Ru2CoSn (F-43m), on the lattice of Fe2CoSn / DFT-PBEsol / net moment: 0.5 μB per atom
FeCo4In5 (P4/mmm) / DFT-PBEsol / net moment: 0.3 μB per atom
Ti3PbO (Pm-3m) / MS-B86bl / net moment: 0.8 μB per atom
SmIr3B (Pm-3m), -0.75% biaxial strain in the (001) plane / DFT-r2SCAN / net moment: 1.0 μB per atom
CoPd4In3 (P2/m), +1.6% biaxial strain in the (001) plane / DFT-r2SCAN / net moment: 0.0 μB per atom
CaCe2O4 (Fd-3m) / DFT-r2SCAN / net moment: 0.3 μB per atom
Ti2Cr2AlC3 MAX phase / EV93 / net moment: 0.3 μB per atom
Fe3Co3Pd2 (P4mm), at 12 GPa / TM / net moment: 1.8 μB per atom
Mn2Co3Au3 (Pmmm) / DFT-r2SCAN / net moment: 1.7 μB per atom
Fe7Co3PdNi3 (P4mm), +5.4% shear strain between [001] and [100] / BEEF-vdW / net moment: 1.8 μB per atom
MnCoCdSi (P4mm), +2.4% biaxial strain in the (100) plane / DFT-PBEsol / net moment: 0.6 μB per atom
Zn2Gd (Fd-3m), +2% uniaxial strain along [110] / DFT-PBEsol / net moment: 0.0 μB per atom
Sc2TiGe (Cmcm) / LDA+SOC / net moment: 0.5 μB per atom
MnPt5Sb (P4/mmm) / DFT-r2SCAN / net moment: 0.7 μB per atom
Mn3FeAl4 (P4/mmm) / TASK / net moment: 1.5 μB per atom
Pu2O2Se (P-3m1) / TASK / net moment: 2.0 μB per atom
MnPtAu2 (P4/mmm) / DFT-HSE06 (remark: not the ground state) / net moment: 1.2 μB per atom
FeCo10Ni (Pmm2), at 15 GPa / DFT-HSE06 / net moment: 1.9 μB per atom
CmPt2 (Fd-3m) / DFT (LDA) / net moment: 2.3 μB per atom
MoIr2Co (Ama2), +3% uniaxial strain along [100], other dimensions held / DFT-PBEsol / net moment: 0.1 μB per atom
CrAu3 (Pm-3m), spins parallel / DFT-r2SCAN / net moment: 1.1 μB per atom
Na2HgMnCl6 (R3), spins ferromagnetic / DFT-PBEsol / net moment: 0.5 μB per atom
VFeIrNi (Pmmm) / DFT-PBEsol (remark: doubtful) / net moment: 0.4 μB per atom
V3Ir3Ge2Si (P-62m), on the lattice of Nb3Ir3Ge2Si / DFT-PBEsol / net moment: 0.5 μB per atom